First-principles data

1. strontium iron oxide Sr$_{4}$Fe$_{4}$O$_{11}$ (space group Cmmm): r²SCAN theoretical density 5.50 g cm⁻³, energy relative to the most stable decomposition products 26 meV atom⁻¹, cohesion energy 5.33 eV per atom, density of states at the Fermi energy 0.10 per eV per atom
2. cesium neodymium telluride Cs$_{3}$NdTe$_{3}$ (space group C2/m), no spin: PBE theoretical density 3.85 g cm⁻³
3. Mg2NiRu3Sn2 (space group Pn-3m): r²SCAN theoretical density 8.83 g cm⁻³, energy relative to the most stable decomposition products 5 meV atom⁻¹, cohesion energy 4.37 eV per atom, density of states at the Fermi energy 0.51 per eV per atom
4. PO$_{2}$ (space group Pmn2$_{1}$): r2SCAN+rVV10 theoretical density 2.44 g cm⁻³, energy relative to the most stable decomposition products 102 meV atom⁻¹, cohesion energy 5.00 eV per atom [observed: PO2 (phase not stated): density = 2.54 g/cm³ (single crystal, 296 K)]